First-principles data

With DD-r2SCANH with spin-orbit coupling, we obtain for BaO (barium oxide) (#186) an excess of the least direct gap over the band gap by DD-r2SCANH of 0.37 eV.